Simulation summary

compound & system & method & remark & IR intensity gain per cell, expressed as a single line of equal peak height [km/mol] \\
\hline
H-terminated Si(100)-(2×1) (one H per dimer atom) & gain peak (mostly the twist of CH2 bonded to C and Si) in the infrared difference spectrum (after less before, reacting groups only, field normal to the surface, 20 cm-1 line width) of the step Si-H* + Si(nPr)(OMe)3 → Si-Si(nPr)(OMe)2* + MeOH, simulation cell of 1.2 nm² & r2SCAN+rVV10 & not checked against measurements; this method's intensities are noisy on Si and Ge, and weak ones by twofold or more; the product may have lower forms & 5.1 \\
amorphous SiO2 surface model (OH coverage = 4.1 nm⁻²) & gain peak (mostly the umbrella of CH3 bonded to Si) in the infrared difference spectrum (after less before, reacting groups only, field normal to the surface, 20 cm-1 line width) of the step O-H* + SiMe3(OEt) → O-SiMe3* + EtOH, simulation cell of 1.5 nm² & r2SCAN+rVV10 & not checked against measurements; one small patch, and a learned potential made the glass; the product may have lower forms & 25 \\
amorphous Al2O3 surface model (OH coverage = 7.2 nm⁻²) & gain peak (mostly the umbrella of CH3 bonded to Si) in the infrared difference spectrum (after less before, reacting groups only, field normal to the surface, 20 cm-1 line width) of the step O-H* + SiMe3(NMe2) → O-SiMe3* + HNMe2, simulation cell of 1.1 nm² & r2SCAN+rVV10 & not checked against measurements; one small patch, and a learned potential made the glass; the product may have lower forms & 33 \\
Ge(110) slab with H atoms on the remaining surface sites & gain peak (mostly the umbrella of CH3 bonded to Si) in the infrared difference spectrum (after less before, reacting groups only, field normal to the surface, 20 cm-1 line width) of the step SiH3CH3(g) → SiH2CH3* + H* (at two bonded surface atoms (bare Ge and bare Ge)), simulation cell of 1.4 nm² & r2SCAN+rVV10 & not checked against measurements; this method's intensities are noisy on Si and Ge, and weak ones by twofold or more; the product may have lower forms & 4.5 \\